Calculated properties

B2GP-PLYP-D3(BJ)//ωB97X-D3(BJ) predicts that the gas-phase dissociative electron attachment e⁻ + GaMeBr → GaBr + CH3⁻ (remark: not checked against measurements) has a thermochemical threshold energy at 0 K of 0.89 eV.
scalar-relativistic LDA predicts that a neutral Pt atom interacting with a second neutral Pt atom in vacuum (lowest electronic state found, head-on collision, by centre-of-mass energy) (remark: not checked against measurements; lacks spin-orbit coupling, which matters here) has a distance of closest approach (at 1 eV) of 1.815 Å, a distance of closest approach (at 3 eV) of 1.764 Å, a distance of closest approach (at 10 eV) of 1.649 Å, a distance of closest approach (at 30 eV) of 1.480 Å and a distance of closest approach (at 100 eV) of 1.245 Å.
DFT (LDA) predicts that wurtzite ZnO doped with 25% Ca on the cation sites (stress-free, one quasi-random Zn36Ca12O48 cell) (remark: the same calculation in r2SCAN+rVV10 missed its lab check) has an optical permittivity perpendicular to c of 4.32 and an optical permittivity along c of 4.36.
harmonic transition-state theory on RPBE//rev-vdW-DF2 gives I atom transfer from adsorbed SiI2OCH3 to the Si-terminated TaSi2(10-12) surface, leaving SiIOCH3* (remark: a pose with a barely broken bond is lower; the surface itself rearranges) a log10 of the backward rate constant in s⁻¹ (300 °C, per site at unit coverages) of 8.9.